- substitutional nitrogen impurity (N_O) in amorphous In-Ga-Zn-O of composition In:Ga:Zn = 1:1:4, at an O site with original Zn–O bonds of 1.97 and 1.97 Å and In–O bonds of 2.08 and 2.48 Å, EF at the CBM, referenced to ½N2 and ½O2: DFT-HSE06 (remark: a learned potential made the glass; not checked against measurements, and a related check on crystals missed; a single hole may be bound too weakly; one site in one model) energy of formation for charge state 0 4.76 eV